Q: What does PET-OMAD-S (machine-learned potential) give for a neutral native Sn interstitial in Li3Ag3Sn2 in Pmm2 (-1% biaxial epitaxial strain on (001) (ordered-phase indexing), 32-atom simulation cell, elemental phases as reference)?
A: The E_f is 1.7 eV.

Q: What does RPBE give for neutral Cu at an interstitial site in Si5C in I-4m2 (30-atom supercell, Si-rich conditions) (remark: doubtful: it includes the strain energy of another functional's geometry)?
A: The E_f is 1.2 eV.

Q: What does revPBE give for a neutral native N interstitial in ordered Ge1.5Si1.5N4 in Imm2 (relative to the pure elements, supercell of 28 atoms) (remark: doubtful: it includes the strain energy of another functional's geometry)?
A: The E_f is 4.8 eV.

Q: What does SevenNet-l3i5 (machine-learned potential) give for a neutral Y vacancy in M'-YTaO4 in P2/c (24-atom cell, from the pure elements)?
A: The E_f is 12.9 eV.

Task: estimate the SevenNet-l3i5 (machine-learned potential) result for a neutral missing N atom in Ge2SiN4 in I-42d (relative to the pure elements, supercell of 28 atoms).
Answer: E_f 2.5 eV

Q: What does r²SCAN give for a neutral O vacancy (next to 2 Ti and 1 Zr) in HfZrTi2O8 in C222 (36-atom cell, from the pure elements) (remark: doubtful: it includes the strain energy of another functional's geometry)?
A: The E_f is 5.5 eV.

Q: What does GGA-PBE give for a neutral H interstitial in ε-Ti2N in P42/mnm (24-atom cell, Ti-rich)?
A: The E_f is -0.5 eV.

Q: What does WC give for a neutral missing Sb atom in GaSb in I-4m2 (biaxially strained by +3% in the (001) plane, supercell of 32 atoms, gallium-rich) (remark: doubtful: it includes the strain energy of another functional's geometry)?
A: The E_f is 2.7 eV.

Q: What does GGA-PBEsol give for a neutral missing vanadium atom in A15 V3Si (32-atom supercell, Si-rich conditions)?
A: The E_f is 1.7 eV.

Task: estimate the GGA-PBE result for a neutral Sc interstitial in CdScInO4 in R3m (28-atom cell, from the pure elements).
Answer: E_f -1.5 eV

Q: What does optB88-vdW give for a neutral missing H atom in BaHCl in P4/nmm (relative to the pure elements, supercell of 24 atoms) (remark: doubtful: it includes the strain energy of another functional's geometry)?
A: The E_f is 1.9 eV.

Q: What does GGA-PBE give for neutral Li at an interstitial site in ordered In0.25Ga0.75Sb in P-43m (relative to the pure elements, supercell of 32 atoms) (remark: doubtful)?
A: The E_f is -0.5 eV.

Task: estimate the MACE-MPA-0 (machine-learned potential) result for a neutral In vacancy in PtIn2 in Fm-3m (24-atom cell, In-rich).
Answer: E_f 1.8 eV

Task: estimate the GGA-PBE result for a neutral missing O atom (site 2 of 6) in Ba2SrTi3O9 in P4mm (relative to the pure elements, supercell of 30 atoms).
Answer: E_f 5.1 eV

Task: estimate the GGA-PBEsol result for a neutral missing N atom (next to 2 Si) in HfSi5N8 in I-4 (relative to the pure elements, supercell of 28 atoms).
Answer: E_f 3.1 eV

Q: What does optB88-vdW give for neutral F at an interstitial site in Li2MgMn3O8 in R-3m (relative to the pure elements, supercell of 28 atoms) (remark: doubtful: it includes the strain energy of another functional's geometry)?
A: The E_f is 0.0 eV.